DFT results

[HISS] 4H-SiC (space group P63mc), interstitial Ti, net spin 0 μB at charge +4 and 1 μB at charge +3 (remark: an unsure charge correction; such values missed their lab check): relaxation energy in charge state +4, from the equilibrium geometry of charge state +3 = 0.49 eV, Huang–Rhys factor in charge state +4, starting from the geometry of charge state +3 = 9.0, effective phonon energy at charge +4, +4/+3 configuration coordinate = 49 meV, relaxation energy in charge state +3, from the equilibrium geometry of charge state +4 = 0.53 eV, Huang–Rhys factor in charge state +3, starting from the geometry of charge state +4 = 9.4, effective phonon energy at charge +3, +4/+3 configuration coordinate = 51 meV
[HSE06//r²SCAN+rVV10] AlN(10-10), with one NH2 on each top Al and one H on each top N, after adsorbing 2.2 HF per nm², reaction HF(g) → HF(surface, split or whole), 0.93 nm² cell (remark: not checked against measurements): integral reaction energy at this coverage, averaged from zero coverage = -1.67 eV, mean energy of reaction for raising the coverage from 1.1 per nm² to this value = -1.68 eV
[r²SCAN ΔSCF on r²SCAN+rVV10 geometries] α-cristobalite SiO2(101) surface with 4.9 single silanol groups per nm², C atom (in C12H29HfN3; bonded to 2 H, N and C; one of 5 alike) of the adsorbed product of the step O-Hf(NEt2)3* + H → O-Hf(NEt2)2(NEtCHMe)* + H2 (earlier: Hf(NEt2)4 binds at O-H and loses NEt2 as HNEt2), coverage 0.61 per nm² (remark: its lab check passed, but had no case like this; the product may have lower forms): C 1s BE (vs. E_vac of the adsorbate-free surface, one-point calibration to experiment) = 290.72 eV
[DFT (r2SCAN)] polar Pca2₁ ZrO2 with cation-site Ta and anion-site N fractions of 3.12% and 1.56% respectively, stress-free, one quasi-random Zr31TaO63N cell, single domain, axis 1 the long one and 3 along the polarization as counted from fluorite (remark: not checked against measurements): piezoelectric strain constant d33 = -1.7 pm/V, piezoelectric strain constant d31 = -4.4 pm/V, piezoelectric strain constant d32 = -3.0 pm/V, piezoelectric strain constant d15 = -4.1 pm/V, piezoelectric strain constant d24 = 8.8 pm/V, d33,f piezo coefficient of a clamped thin film (c-axis direction) = -3.83 pm/V